Simulation summary

vdW-DF run on Mo2S2SeTe (Pm) (remark: doubtful: it includes the strain energy of another functional's geometry) finished: formation energy = -0.7 eV per atom
PBEsol run on Al5Co2MnPtAu (Pm) finished: formation energy = -0.5 eV per atom
PBE run on Ga4P3N (P-43m) finished: formation energy = -0.3 eV per atom
PET-OMAD-S (machine-learned potential) run on MgHfAs2 (R-3m) finished: formation energy = -0.8 eV per atom
PBEsol run on BiSbTe3 (Cc) (remark: doubtful: it includes the strain energy of another functional's geometry) finished: formation energy = 0.0 eV per atom
PBE run on CdHgAsCl (R3m) finished: formation energy = -0.3 eV per atom
PBE run on Bi2VAsO8 (I-4) finished: formation energy = -1.6 eV per atom
r2SCAN run on PbMg5S3Se3 (Cm) finished: formation energy = -1.3 eV per atom